Simulation summary

Pt$_{3}$Ge$_{7}$Ru$_{4}$O$_{21}$ (No. 36), NM calculation by r2SCAN meta-GGA -> volume 10.2 Å³ per atom
Pd$_{2}$HfO$_{5}$ (No. 44) by r2SCAN meta-GGA -> ΔH$_{f}$ -1.57 eV per atom
Ge$_{2}$IrO$_{6}$ (No. 136) by r2SCAN meta-GGA -> calculated energy gap 0.20 eV
La2TiWS6 (P1) by r2SCAN+rVV10 -> total magnetic moment per atom 0.00 μ_B/atom
FeSe (No. 119) by r2SCAN meta-GGA -> theoretical density 4.99 g/cc, cohesive energy (E$_{coh}$) 3.88 eV per atom [experiment: FeSe (P4/nmm): density 6.7 g/cm³ (300 K), cohesive energy 707 kJ/mol (heats of formation)]
ZrMoGa3 (P-1) by r2SCAN meta-GGA -> ΔH$_{f}$ -0.38 eV per atom
Li$_{5}$Ba$_{4}$B$_{30}$ (No. 83) by DFT (PBEsol) -> theoretical density 3.91 g/cc, decomposition energy (negative if stable) 15 meV atom⁻¹, N(E$_{F}$) 0.07 per eV per atom
Fe2Be13B (R-3m) by r2SCAN meta-GGA (remark: the magnetic order is undecided) -> total magnetic moment per atom 0.11 μ_B/atom